Calculated properties

Compound  Case  Theory  Remark  Result
bare Ru(0001)  reaction Ru(chd)(CO)3 → C9H7O3Ru* + H* (by C-H scission; Ru(chd)(CO)3 = tricarbonyl(1,3-cyclohexadiene)ruthenium) at a full inhibitor layer of bis(dimethylamino)dimethylsilane (bound by SiMe2(NMe2)2 → SiC6H17N2* + ½ H2; 1.9 per nm²), 1.57 nm² cell, gas at 10 Pa  transition-state theory on r2SCAN+rVV10  not checked against measurements; an unconfirmed saddle; no path to this product was searched; the inhibitors move aside, over an unknown barrier; with estimated vibrations  log10 of the net rate per site in s⁻¹, ignoring competing reactions (150 °C) -7.8; log10 of the net rate per site in s⁻¹, ignoring competing reactions (250 °C) -7.1; log10 of the net rate per site in s⁻¹, ignoring competing reactions (350 °C) -6.6
amorphous Si3N4 with 4.3 NH2 and 4.3 NH per nm²  reaction N-[C3H7Cl2Si]* + HfCl4 → N-HfCl3* + [C3H7Cl2Si]Cl at a full inhibitor layer of trichloro(propyl)silane (bound by Si(nPr)Cl3 + H* → SiC3H7Cl2* + HCl; 2.6 per nm²), 1.16 nm² cell, gas at 10 Pa  transition-state theory on rev-vdW-DF2//r2SCAN+rVV10  not checked against measurements; a higher saddle may lie on the way; its edge-sharing tetrahedra may be unusually reactive; one patch of a glass that a learned potential made; the slab has a lower form; with estimated vibrations  log10 of the net rate per site in s⁻¹, ignoring competing reactions (150 °C) -31.3; log10 of the net rate per site in s⁻¹, ignoring competing reactions (250 °C) -25.7; log10 of the net rate per site in s⁻¹, ignoring competing reactions (350 °C) -21.8
amorphous SiO₂ with 4.1 OH per 100 Å² of surface  reaction WF6 → WF5* + F* at a full inhibitor layer of acetic acid (bound by AcOH + OH* → C2H3O2* + H2O; 3.4 per nm²), 1.45 nm² cell, gas at 10 Pa  transition-state theory on HSE06-D3(BJ)//r2SCAN+rVV10  not checked against measurements; one patch of a glass that a learned potential made; other bonds change too; the product can fall back, so it assumes a further step that takes 1 s; the slab has a lower form; with estimated vibrations  log10 of the net rate per site in s⁻¹, ignoring competing reactions (250 °C) -12.6; log10 of the net rate per site in s⁻¹, ignoring competing reactions (400 °C) -12.9; log10 of the net rate per site in s⁻¹, ignoring competing reactions (550 °C) -13.2
clean (110) facet of Mo  reaction Ru(tmm)(CO)3 → Ru(tmm)(CO)2* + CO* (Ru(tmm)(CO)3 = tricarbonyl(trimethylenemethane)ruthenium) at a full inhibitor layer of butylphosphonic acid (bound by BuPO3H2 → PC4H10O3* + ½ H2; 5.9 per nm²), 1.54 nm² cell, gas at 10 Pa  transition-state theory on r2SCAN+rVV10  not checked against measurements; a surface atom is drawn up, over an unknown barrier; from a constrained structure, not a true saddle; its electronic state is in doubt; the final products' energy is unknown; the inhibitors move aside, over an unknown barrier; with estimated vibrations  log10 of the net rate per site in s⁻¹, ignoring competing reactions (150 °C) -115.8; log10 of the net rate per site in s⁻¹, ignoring competing reactions (250 °C) -94.2; log10 of the net rate per site in s⁻¹, ignoring competing reactions (350 °C) -79.5